DFT results

Hf(H₃SiO₄)₂(OH)₄²⁻ ion in water solution, octahedral, singlet, ligand bound by 2 O, protonated at O ×6; ligand, in any protonation state: silicate | B3LYP-D4/C-PCM with 12 explicit outer waters | mean bond length from Hf to the ligand's O: 2.125 Å | mean bond length from Hf to hydroxide: 2.113 Å | number of hydrogen bonds donated to the outer waters: 6 | number of hydrogen bonds accepted from the outer waters: 11